Computed values

Compound; Space group; System; Theory; Remark; Result
CHCHCHCHCCC adsorbed on Mo(110) precovered with 10.7 O per nm²; -; 1.12 nm² cell; rev-vdW-DF2; "the layer rearranges into a higher form than its reference, and a lower one may exist; the layer has a lower arrangement that the search missed"; "q_Bader(ads) -1.52 e; work function shift upon adsorption -0.55 eV; highest harmonic vibrational frequency of the adsorbate 3085 cm-1"
alpha-quartz GeO2; P3121; Se on O's site; r2SCAN; -; "number of unpaired electrons (q = +3) 1; number of unpaired electrons (q = +2) 0.0; number of unpaired electrons (q = +1) 1; number of unpaired electrons (q = 0) 0.0"
wurtzite gallium nitride; P6_3mc; substitutional Fe impurity at the Ga site adjacent to a N vacancy (Fe_Ga–V_N), N↑ − N↓ equivalent to 5 μB at q = +3 and 4 μB at q = +2, higher-lying local minimum at q = +3; HISS; this method missed its lab check; "(3+/2+) thermodynamic transition level above the valence band edge 0.08 eV; (3+/2+) thermodynamic transition level below the conduction band edge 3.98 eV"
amorphous indium gallium oxide with an atomic In:Ga ratio of 1:1; -; "Ga atom (neighbours O at 1.84, 1.85 and 1.87 Å; H at 1.65 Å; nearest metal Ga at 2.98 Å; 1.65 Å from the defect) at an O vacancy holding two H (charge 0; as two H on metals; the missing O was bonded to 3 Ga; nearest metals Ga at 1.6 Å, Ga at 2.1 Å, Ga at 2.4 Å, In at 3.3 Å and Ga at 3.4 Å)"; r2SCAN ΔSCF; "not checked against measurements; a learned potential made the glass; includes a lasting rearrangement of the glass"; XPS chemical shift ΔEb of the Ga 2p level relative to its mean in the defect-free film 0.23 eV
amorphous In-Zn oxide (In:Zn = 1:5); -; Zn atom (bonded to 4 O at 1.88 to 2.17 Å) (the lower in coupling of 2 such), defect-free, quenched sample 4; r2SCAN; "such values missed their lab check; a learned potential made the glass"; "C_Q(⁶⁷Zn) -37.1 MHz; electric-field-gradient (EFG) asymmetry η 0.86"
amorphous In-Zn oxide (In:Zn = 1:1); -; O atom (bonded to 3 In and 1 Zn at 2.00 to 2.25 Å), defect-free, quenched sample 5; r2SCAN; "such values missed their lab check; a learned potential made the glass"; "nuclear quadrupole coupling constant C_Q of ¹⁷O -2.69 MHz; electric-field-gradient (EFG) asymmetry η 0.30"
Pca2_1 ZrO2 (001) slab in vacuum (6 cation layers); -; polar axis c, with 2 × (OH⁻ added on the positive face and H⁺ added on the negative face) per 27 Å² cell, faces named by its polarization as cut; one-shot HSE06 on r2SCAN+rVV10 orbitals and geometries; "not checked against measurements; the film left that phase as it relaxed, and what it became depends on the search; rough, as the bare film leaves this phase"; ΔE per surface charge pair added by H2O uptake, vs. the bare slab (negative if favorable) -1.764 eV
alpha-calcium fluoride; -; H interstitial adjacent to a H interstitial (H_i–H_i), charge 0, D3d symmetry, atom: the other of the defect's two H, with 1 H and 3 Ca as neighbours; r2SCAN; -; "single-atom spring constant k_max along the stiffest direction with all other atoms clamped 39.0 eV/Å²; on-site force constant along the intermediate principal axis (all other atoms fixed) 1.27 eV/Å²; on-site force constant along the softest direction (all other atoms fixed) 1.20 eV/Å²; H − D isotopic difference in harmonic zero-point vibrational energy (ZPVE) 64 meV"